{"formula": "orthorhombic Zr2Ti2Fe2As3", "sg": "Amm2", "xc": "DFT (r2SCAN)", "remark": "doubtful: the cell and its end members may not have kept one structure", "energy of mixing from Ti4Fe2As3 and Zr4Fe2As3 in the Amm2 structure [meV/atom]": 66.46}
{"formula": "orthorhombic TaMoS3Te", "sg": "Imm2", "case": "neutral Mo_{Te} defect, 24-atom cell", "xc": "rVV10", "remark": "doubtful: the cell, or its vacuum, may be too small for this result", "density of states within about 0.4 eV of the Fermi level [states/eV per atom]": 0.335}
{"formula": "Ti4TaAl5", "sg": "P2/m", "case": "(110) surface, 5.2 Å film", "xc": "r²SCAN+SOC", "work function [eV]": 3.75}
{"formula": "Ag2Cu", "sg": "P3m1", "case": "Pd substituting for Ag (site 6 of 6), 1 in 24", "xc": "DFT (r2SCAN)", "density of states within about 0.4 eV of the Fermi level [states/eV per atom]": 0.266}
{"formula": "tetragonal Ni8In", "sg": "I4/mmm", "case": "(110) facet, 10.7 Å film", "xc": "DFT (PBEsol)", "density of states within about 0.2 eV of the Fermi level [states/eV per atom]": 1.675, "spin polarisation near the Fermi level [%]": -71.61, "largest spin moment on one atom [μB]": 0.612}
{"formula": "trigonal manganese(II) fluorosulfate (MnS2O6F2)", "sg": "P-3", "case": "2D slab, 2 layers", "xc": "HSE06+D3(BJ)", "hole mass (harmonic mean over directions) [m_e]": 2.728, "largest spin moment on one atom [μB]": 4.479}
{"formula": "PtAuAg2", "sg": "R-3m", "case": "(11-20) surface, 7.0 Å film", "xc": "DFT (r2SCAN)", "calculated band gap [eV]": 0.00}
{"formula": "MgCdZn4Te6", "sg": "P3m1", "case": "neutral Cd vacancy, 48-atom cell", "xc": "DFT (r2SCAN)", "calculated widest gap near the Fermi level [eV]": 1.544, "calculated gap between filled and empty levels [eV]": 0.000}
{"formula": "YGe", "sg": "Pnma", "case": "Al substituting for Ge, 1 in 16", "xc": "DFT (r2SCAN)", "lattice constant a [Å]": 7.989, "lattice constant b [Å]": 3.948, "lattice constant c [Å]": 5.790, "mean distance from the doped site to its 9 nearest neighbours [Å]": 2.969, "change in volume per atom [%]": 0.571}
{"formula": "rhombohedral Nb3W", "sg": "R-3m", "case": "neutral V_{W} defect, 32-atom cell, Nb-rich", "xc": "PET-MAD-S 1.6 (machine-learned potential)", "formation energy [eV]": 2.92}
{"formula": "orthorhombic K2VCl3F", "sg": "Immm", "case": "(010) facet, 4.9 Å film", "xc": "LDA+U", "remark": "not the ground state", "electron affinity [eV]": 1.87}
{"formula": "tetragonal Mg9AgIn2", "sg": "P4/mmm", "case": "neutral Ag_{In} defect, 48-atom cell, from the pure elements", "xc": "mBEEF", "remark": "doubtful: it includes the strain energy of another functional's geometry", "formation energy [eV]": 0.03}
{"formula": "monoclinic WAlO4", "sg": "C2/m", "case": "(110) facet, 9.7 Å film", "xc": "MACE-MPA-0 (machine-learned potential)", "remark": "doubtful", "surface energy [J/m2]": 1.09}
{"formula": "monoclinic LaAlSiO5", "sg": "C2/c", "xc": "DFT (r2SCAN)", "remark": "doubtful: two programs disagree under PBEsol", "mean electron effective mass [m_e]": 7.69}
{"formula": "monoclinic MgMnBi2S4Cl2", "sg": "C2/m", "case": "neutral Cl_{i} defect, 30-atom cell, from the pure elements", "xc": "DFT (PBEsol)", "remark": "not the ground state", "formation energy [eV]": 0.76}
{"formula": "monoclinic HCuTlSO5", "sg": "P21/m", "xc": "hybrid DFT (HSE06)", "remark": "doubtful", "calculated widest gap near the Fermi level [eV]": 3.775}
{"formula": "monoclinic Pd2Cu2Sn", "sg": "C2/m", "case": "Pt_{Pd} defect, 1 in 12", "xc": "HSEsol", "density of states within about 0.4 eV of the Fermi level [states/eV per atom]": 0.287}
{"formula": "monoclinic Hf2VSe3Te3", "sg": "Cm", "case": "2D slab, 2 layers", "xc": "r²SCAN+D3(BJ)", "net magnetic moment [μB/atom]": 0.17}
{"formula": "tetragonal Mn2FeCo", "sg": "I4/mmm", "xc": "MEAM (force field)", "bulk modulus [GPa]": 170}
{"formula": "tetragonal SrCaS4", "sg": "P4/nbm", "xc": "DFT (r2SCAN)", "elastic constant C44 [GPa]": 30.22, "Poisson's ratio (Hill average)": 0.245, "longitudinal speed of sound in a polycrystal [km/s]": 5.716, "transverse speed of sound in a polycrystal [km/s]": 3.321, "elastic Debye temperature [K]": 388.7}
{"formula": "monoclinic Ba2Ag2Al2Ga3Sn", "sg": "C2", "xc": "DFT (PBEsol)", "density of states within about 0.4 eV of the Fermi level [states/eV per atom]": 0.396, "energy of mixing from BaAgAlGa2 and BaAgAlSn2 in the Imm2 structure [meV/atom]": -10.36}
{"formula": "tetragonal BaIr8P4", "sg": "I4/m", "case": "(110) facet, 22.0 Å film", "xc": "DFT (r2SCAN)", "calculated band gap [eV]": 0.00}
{"formula": "monoclinic Mg2Sn2GeO8", "sg": "C2/m", "case": "Ga_{Sn} defect, 1 in 4", "xc": "hybrid DFT (HSE06)", "substitution energy [eV]": 1.22}
{"formula": "Ba2Y4Se3S3", "sg": "C2/m", "xc": "DFT (r2SCAN)", "density [g/cm³]": 5.195, "mean distance to the nearest neighbour [Å]": 2.889, "lattice constant a [Å]": 22.13, "lattice constant b [Å]": 4.113, "lattice constant c [Å]": 7.148, "β of the conventional cell [°]": 108.8}
{"formula": "tetragonal SrNi2P2", "sg": "I4/mmm", "case": "(100) facet, 3.9 Å film", "xc": "hybrid DFT (HSE06)", "remark": "doubtful: it includes the strain energy of another functional's geometry", "surface energy [J/m2]": 0.77}
{"formula": "trigonal RbKAg2Te2", "sg": "P-3m1", "case": "(11-20) facet, 9.5 Å film", "xc": "SG4", "ionization energy [eV]": 4.28}
{"formula": "rhombohedral dibarium nitride (Ba2N)", "sg": "R-3m", "xc": "r²SCAN+D3(BJ)", "density of states within about 0.2 eV of the Fermi level [states/eV per atom]": 0.527, "mean Fermi velocity [10⁵ m/s]": 3.129}
{"formula": "hexagonal Y6Ni3PtAg6", "sg": "P-6", "xc": "DFT (PBEsol)", "density of states within about 0.4 eV of the Fermi level [states/eV per atom]": 0.618, "energy of mixing from Y3Pt2Ag3 and Y3Ni2Ag3 in the P-62m structure [meV/atom]": 3.006}
{"formula": "orthorhombic RbKS", "sg": "Pnma", "xc": "GW (G₀W₀@r²SCAN)", "calculated widest gap near the Fermi level [eV]": 3.991, "calculated gap between filled and empty levels [eV]": 3.991}
{"formula": "monoclinic HfSnSSe3", "sg": "Pm", "case": "2D slab, 1 layer", "xc": "r²SCAN+D3(BJ)", "electron affinity [eV]": 6.11}
{"formula": "orthorhombic Pb4S3Se", "sg": "Pmmm", "case": "Cl_{Se} defect, 1 in 4", "xc": "hybrid DFT (HSE06)", "remark": "doubtful: it includes the strain energy of another functional's geometry", "substitution energy [eV]": 0.09}
{"formula": "orthorhombic ZrTiTa2Si8", "sg": "Amm2", "case": "neutral V_{Ta} defect, 36-atom cell, from the pure elements", "xc": "DFT (r2SCAN)", "formation energy [eV]": 1.06}